Computed values

With r²SCAN, we obtain for a neutral Zr-on-Nb antisite in ZrTiNbN3 in Imm2 (30-atom cell) a mean radial shift ⟨Δr⟩ of the defect's first neighbours (negative if inward) of -0.004 Å and a maximum host-atom displacement of 0.101 Å.
With GGA-PBEsol, we obtain for a neutral Nb antisite on the Li site (Nb_Li) (site 2 of 2) in Li₂TaNbO₆ in R3 (40 atoms per supercell) a mean radial shift ⟨Δr⟩ of the defect's first neighbours (negative if inward) of -0.010 Å and a maximum host-atom displacement of 0.121 Å.
Calculations on the neutral Zn vacancy (V_Zn) in Na₂MnZnSb₂ in P4̄m2 (24 atoms per supercell) with GGA-PBE yield a mean radial shift ⟨Δr⟩ of the defect's first neighbours (negative if inward) of -0.056 Å and a maximum host-atom displacement of 0.264 Å.
Calculations on the neutral O vacancy (V_O) (next to 4 Mg and 2 Zn) in ordered Mg₀.₇₅Zn₀.₂₅O in Cmmm (32 atoms per supercell) with GGA-PBE yield a mean radial shift ⟨Δr⟩ of the defect's first neighbours (negative if inward) of -0.046 Å and a maximum host-atom displacement of 0.307 Å.
Calculations on a neutral W vacancy in WAs2 in C2/m (36-atom cell) with GGA-PBE yield a mean radial shift ⟨Δr⟩ of the defect's first neighbours (negative if inward) of -0.035 Å and a maximum host-atom displacement of 0.181 Å.
With GGA-PBEsol, we obtain for the neutral Si vacancy (V_Si) (next to 4 Co) in Co₂NiSi₆ in P3̄m1 (36 atoms per supercell) (remark: doubtful: the result may have an error that comes from the set-up or the analysis) a mean radial shift ⟨Δr⟩ of the defect's first neighbours (negative if inward) of -0.046 Å.
With GGA-PBEsol, we obtain for the neutral N vacancy (V_N) in ZrMoN₂ in P6̄m2 (36 atoms per supercell) a mean radial shift ⟨Δr⟩ of the defect's first neighbours (negative if inward) of 0.007 Å and a maximum host-atom displacement of 0.071 Å.
Calculations on a neutral Te vacancy (site 5 of 5) in Bi2Sb2STe5 in P1 (30-atom cell) with GGA-PBEsol yield a mean radial shift ⟨Δr⟩ of the defect's first neighbours (negative if inward) of -0.145 Å and a maximum host-atom displacement of 0.356 Å.
With GGA-PBEsol, we obtain for a neutral W-on-Mo antisite (site 1 of 2) in WMo4C5 in Amm2 (30-atom cell) a mean radial shift ⟨Δr⟩ of the defect's first neighbours (negative if inward) of -0.003 Å and a maximum host-atom displacement of 0.004 Å.
With rev-vdW-DF2, we obtain for the neutral Ti vacancy (V_Ti) in TiMoTe₄ in P6̄m2 (24 atoms per supercell) a mean radial shift ⟨Δr⟩ of the defect's first neighbours (negative if inward) of 0.015 Å and a maximum host-atom displacement of 0.033 Å.
Calculations on the neutral Pt vacancy (V_Pt) (next to 10 Pt and 2 Ti) in TiPt₈ in I4/mmm (27 atoms per supercell) with GGA-PBE yield a mean radial shift ⟨Δr⟩ of the defect's first neighbours (negative if inward) of -0.061 Å and a maximum host-atom displacement of 0.103 Å.
With GGA-PBE, we obtain for the neutral Na vacancy (V_Na) in Na₂CaOF₂ in P4/mmm (24 atoms per supercell) a mean radial shift ⟨Δr⟩ of the defect's first neighbours (negative if inward) of 0.117 Å and a maximum host-atom displacement of 0.163 Å.
Calculations on a neutral Sn-on-Si antisite in SnSiO4 in P-421m (24-atom cell) with GGA-PBE yield a mean radial shift ⟨Δr⟩ of the defect's first neighbours (negative if inward) of 0.177 Å and a maximum host-atom displacement of 0.229 Å.
Calculations on the neutral Y vacancy (V_Y) in rock-salt YN (32 atoms per supercell) with GGA-PBE yield a mean radial shift ⟨Δr⟩ of the defect's first neighbours (negative if inward) of 0.173 Å and a maximum host-atom displacement of 0.173 Å.
Calculations on a neutral Mo vacancy in HfMoS4 in P-6m2 (24-atom cell) with PBE+D3(BJ) (remark: doubtful: the cell, or its vacuum, may be too small for this result) yield a mean radial shift ⟨Δr⟩ of the defect's first neighbours (negative if inward) of 0.119 Å and a maximum host-atom displacement of 0.658 Å.
With GGA-PBE, we obtain for a neutral Si antisite on the Sn site (Si_Sn) in ordered Sn₀.₂₅Si₀.₇₅ in R3m (28 atoms per supercell) a mean radial shift ⟨Δr⟩ of the defect's first neighbours (negative if inward) of -0.180 Å and a maximum host-atom displacement of 0.181 Å.